DFT results

ωB97X-D3(BJ) predicts that gaseous PHBr2 (name: dibromophosphine) has a zero-point vibrational energy (ZPVE) of 0.319 eV.
ωB97X-D3(BJ) gives gaseous Si(GeH3)Cl3⁺ (doublet, cation of: trichloro(germyl)silane) a zero-point vibrational energy (ZPVE) of 0.790 eV, an ω_min (harmonic) of 65 1/cm and an ω_max (harmonic) of 2269 1/cm.
ωB97X-D3(BJ) predicts that gaseous MoOBr4⁻ (doublet, anion of: tetrabromooxomolybdenum) has a zero-point vibrational energy (ZPVE) of 0.191 eV, an ω_min (harmonic) of 27 1/cm and an ω_max (harmonic) of 1119 1/cm.
ωB97X-D3(BJ) predicts that gaseous SnF4(OMe2)⁻ (doublet, in loosely held pieces, anion of: (dimethyl ether)tetrafluorotin) has a zero-point vibrational energy (ZPVE) of 2.385 eV.
ωB97X-D3(BJ) gives gaseous AlH2(NEt2)⁺ (doublet, cation of: (diethylamido)dihydridoaluminium) a zero-point vibrational energy (ZPVE) of 4.164 eV.
ωB97X-D3(BJ) predicts that gaseous GeH(OH)2 (name: hydridodihydroxogermanium) has a zero-point vibrational energy (ZPVE) of 0.929 eV, an ω_min (harmonic) of 191 1/cm and an ω_max (harmonic) of 3899 1/cm.
ωB97X-D3(BJ) gives gaseous Ru(OH)4 (name: tetrahydroxoruthenium) a zero-point vibrational energy (ZPVE) of 1.572 eV.
ωB97X-D3(BJ) gives gaseous YCl2(OiPr) (name: dichloro(isopropoxo)yttrium) a zero-point vibrational energy (ZPVE) of 2.733 eV.
ωB97X-D3(BJ) predicts that gaseous SiH3(OEt) (name: ethoxysilane) has a zero-point vibrational energy (ZPVE) of 2.623 eV.
ωB97X-D3(BJ) gives gaseous CaH⁺ (singlet, cation of: calcium monohydride) a zero-point vibrational energy (ZPVE) of 0.096 eV and a harmonic frequency of 1547 1/cm.
ωB97X-D3(BJ) gives gaseous IrCl2(NH2) (name: amidodichloroiridium) a zero-point vibrational energy (ZPVE) of 0.794 eV, an ω_min (harmonic) of 109 1/cm and an ω_max (harmonic) of 3624 1/cm.
ωB97X-D3(BJ) predicts that gaseous PdF3⁺ (singlet, cation of: palladium trifluoride) (remark: a ground state's spin is unsure) has a zero-point vibrational energy (ZPVE) of 0.162 eV.
ωB97X-D3(BJ) gives gaseous MeC≡CMe⁺ (doublet, cation of: 2-butyne) a zero-point vibrational energy (ZPVE) of 2.207 eV.
ωB97X-D3(BJ) gives gaseous MgEt(OH) (name: ethyl(hydroxo)magnesium) a zero-point vibrational energy (ZPVE) of 2.069 eV.
ωB97X-D3(BJ) gives gaseous Ir(SiH3)(CO)⁻ (doublet, anion of: carbonyl(silyl)iridium) a zero-point vibrational energy (ZPVE) of 0.854 eV, an ω_min (harmonic) of 8 1/cm and an ω_max (harmonic) of 2077 1/cm.
ωB97X-D3(BJ) predicts that gaseous SiF(NH2)2⁺ (singlet, cation of: diamidofluorosilicon) has a zero-point vibrational energy (ZPVE) of 1.556 eV, an ω_min (harmonic) of 258 1/cm and an ω_max (harmonic) of 3665 1/cm.
ωB97X-D3(BJ) predicts that gaseous TiCp2Cl2⁻ (doublet, anion of: dichlorobis(cyclopentadienyl)titanium) has a zero-point vibrational energy (ZPVE) of 4.703 eV.
ωB97X-D3(BJ) gives gaseous HfF (name: hafnium monofluoride) a zero-point vibrational energy (ZPVE) of 0.041 eV and a harmonic frequency of 661 1/cm.
ωB97X-D3(BJ) predicts that gaseous ZrF⁺ (triplet, cation of: zirconium monofluoride) has a zero-point vibrational energy (ZPVE) of 0.046 eV and a harmonic frequency of 747 1/cm.
ωB97X-D3(BJ) gives gaseous Mo(SiMe3)F5⁺ (doublet, rearranged, cation of: pentafluoro(trimethylsilyl)molybdenum) a zero-point vibrational energy (ZPVE) of 3.390 eV.
ωB97X-D3(BJ) predicts that gaseous MgEt(OH)⁺ (doublet, cation of: ethyl(hydroxo)magnesium) has a zero-point vibrational energy (ZPVE) of 2.018 eV.
ωB97X-D3(BJ) predicts that gaseous Rh(Me-amd)(CO)2⁻ (doublet, anion of: dicarbonyl(N,N'-dimethylacetamidinato)rhodium) has a zero-point vibrational energy (ZPVE) of 3.936 eV.
ωB97X-D3(BJ) gives gaseous SnMe2(NMe2)⁺ (singlet, cation of: (dimethylamido)dimethyltin) a zero-point vibrational energy (ZPVE) of 4.247 eV.
ωB97X-D3(BJ) predicts that gaseous SnMe2F⁺ (singlet, cation of: fluorodimethyltin) has a zero-point vibrational energy (ZPVE) of 2.035 eV.
ωB97X-D3(BJ) predicts that gaseous TeH(vinyl)⁻ (doublet, anion of: hydrido(vinyl)tellurium) (remark: the ion is at best metastable) has a zero-point vibrational energy (ZPVE) of 1.183 eV, an ω_min (harmonic) of 150 1/cm and an ω_max (harmonic) of 3161 1/cm.
ωB97X-D3(BJ) gives gaseous PtI3⁺ (triplet, rearranged, cation of: platinum triiodide) (remark: a ground state's spin is unsure) a zero-point vibrational energy (ZPVE) of 0.051 eV.
ωB97X-D3(BJ) predicts that gaseous SbMe3⁺ (doublet, cation of: trimethylantimony) has a zero-point vibrational energy (ZPVE) of 2.985 eV.
ωB97X-D3(BJ) gives gaseous GaH2 (name: gallium dihydride) a zero-point vibrational energy (ZPVE) of 0.279 eV.
ωB97X-D3(BJ) predicts that gaseous CFClI (name: chlorofluoroiodomethyl radical) has a zero-point vibrational energy (ZPVE) of 0.216 eV.
ωB97X-D3(BJ) predicts that gaseous InCl(NEtMe)⁻ (singlet, anion of: chloro(ethylmethylamido)indium) has a zero-point vibrational energy (ZPVE) of 2.981 eV.
ωB97X-D3(BJ) predicts that gaseous WO3 (name: tungsten trioxide) has a zero-point vibrational energy (ZPVE) of 0.248 eV.
ωB97X-D3(BJ) predicts that gaseous MoBr3 (name: molybdenum tribromide) has a zero-point vibrational energy (ZPVE) of 0.069 eV.